Mn3Co6Ga2Sb in P-3m1 was studied in DFT (PBE) (remark: doubtful: the average over energy may be far from the value at the Fermi level itself, and can even change the other way), where its spin polarization P close to the Fermi level equals 55.19 %.
beta-cobalt monoaluminide was studied in rSCAN (remark: doubtful), where its spin polarization P close to the Fermi level equals 60.84 % and its maximum local spin moment equals 0.209 μ_B.
Al₈Co₃Cu₃Pt₂ in Pmm2 (+2.4% (001) biaxial strain) was studied in DFT-LDA (remark: doubtful: the run may have ended in a false, metastable or unconverged electronic or spin state), where its spin polarization P close to the Fermi level equals -0.27 % and its maximum local spin moment equals 0.124 μ_B.
Within DFT (PBEsol), Cu₃O₄Zn in Cmmm is found to have a spin polarization P close to the Fermi level of -25.05 %.
Within WC, a 2D sheet of Se₄SnV (uniaxially strained in-plane by +1%, normal to a shortest lattice vector) (remark: doubtful) is found to have a spin polarization P close to the Fermi level of 54.21 % and a maximum local spin moment of 1.072 μ_B.
BaBi₄CaMn₂ in P4mm was studied in WC (remark: not the ground state), where its spin polarization P close to the Fermi level equals -15.27 % and its maximum local spin moment equals 3.708 μ_B.
Fe₂KSb₂ in I4/mmm was studied in DFT (PBEsol), where its spin polarization P close to the Fermi level equals 10.93 % and its maximum local spin moment equals 2.067 μ_B.
BiO₃Ru in R3m was studied in rSCAN (remark: doubtful), where its spin polarization P close to the Fermi level equals -98.11 %.